Formula, Case, Theory, IAO net charge q(Sn) [e], H2PO4 ligand group charge from intrinsic atomic orbital analysis [e], Average H2O ligand charge (IAO) [e], max q_IAO(H) [e]
aqueous [Sn(H2PO4)(H2O)4]⁺, "roughly square pyramidal, singlet, ligand bound by 1 phosphoryl O, protonated at phosphoryl O ×2; ligand, in any protonation state: phosphate", ωB97M-V/SMD//B3LYP-D4 with no outer waters, 1.20, -0.61, 0.10, 0.442